First-principles data

1. bare copper(111), reaction [C4H10Si]H* + Ru(EtCp)2 → [C4H10Si]Ru(EtCp)* + EtCpH (Ru(EtCp)2 = bis(ethylcyclopentadienyl)ruthenium) at a full inhibitor layer of butylsilane (bound by SiH3(nBu) → SiC4H11* + ½ H2; 6.1 per nm²), 1.48 nm² surface unit cell, gas-phase pressure of 10 Pa: transition-state theory on optB88-vdW//r2SCAN+rVV10 (remark: not checked against measurements; from a constrained structure, not a true saddle; with estimated vibrations) log10 of the surface reaction rate constant relative to the adsorbed state, k in s⁻¹, T = 250 °C -84.1
2. amorphous HfO2 surface bearing 6.7 OH groups per nm², reaction SiMe3(NEt2) → SiMe3* + NEt2* (with one of the surface's OH pulled off it and onto the Si, so that the unit has no bond to the surface; SiMe3(NEt2) = (diethylamino)trimethylsilane), 1.19 nm² surface unit cell, gas-phase pressure of 10 Pa: transition-state theory on ωB97M-V//r2SCAN+rVV10 (remark: r2SCAN+rVV10 missed its lab check on sticking probabilities; one patch of a glass that a learned potential made; with estimated vibrations) log10 of the surface reaction rate constant relative to the adsorbed state, k in s⁻¹, T = 250 °C -4.3